At the rev-vdW-DF2 level, Rh(CH2CHCH2)(CO)2 adsorbed on Si-terminated MnP-type RhSi(011) (axes b < a < c) precovered with 7.6 I per nm² (1.58 nm² cell) (remark: an adsorbed state may be short-lived) shows a q_ads (Bader) of 0.01 e, a Δφ on adsorption of -0.19 eV and a top harmonic vibrational frequency of the adsorbed species of 3126 cm^-1. According to rev-vdW-DF2, Cu(Me-amd) adsorbed on Al-terminated θ-CuAl2(001) precovered with 6.8 CH3 per nm² (1.46 nm² cell, Me-amd: N,N'-dimethylacetamidinate) (remark: the surface itself rearranges; the layer rearranges into a higher form than its reference, and a lower one may exist) has a q_ads (Bader) of -1.16 e, a Δφ on adsorption of -0.80 eV and a top harmonic vibrational frequency of the adsorbed species of 3084 cm^-1. At the r2SCAN+rVV10 level, WCl5 adsorbed on bare rutile TiO2(110) (coverage 0.87 per nm², intact) (remark: the gap nearly closes, so it's sensitive to the cell and method; at best metastable, as a reacted form is lower in r2SCAN+rVV10) shows an adsorbate net charge from Bader analysis of 0.18 e, a change in vacuum level on adsorption of 0.81 eV and a magnitude of the net Hirshfeld spin moment on the adsorbate of 0.34 μB. At the rev-vdW-DF2 level, NiCp(NO) adsorbed on Ni-terminated δ-Ni2Si(100) (axes b < a < c) precovered with 4.8 I per nm² (slab area 1.05 × 10⁻¹⁴ cm² per cell) shows a q_ads (Bader) of -0.13 e, a Δφ on adsorption of -0.16 eV and a top harmonic vibrational frequency of the adsorbed species of 3138 cm^-1.